r2SCAN+D3(BJ)-ATM gives the point defect Hf_{Ti}⁰ in a sheet of hafnium titanium selenide (Hf₂TiSe₆) (calculated in a cell of 36 atoms) a conduction band minimum below the vacuum level of 5.2 eV.

r2SCAN+D3(BJ) gives FrYO2 (P63/mmc) a harmonic average of the effective mass of holes over crystal directions of 0.907 m₀.

HSEsol predicts that the (11-20) surface of VB3 (R-3m) (5.8 Å film) has a work function φ of 4.9 eV.

MS0 gives Cu2VSe4 (P-42m) (remark: doubtful: it includes the strain energy of another functional's geometry) a ΔEf of -0.4 eV/atom.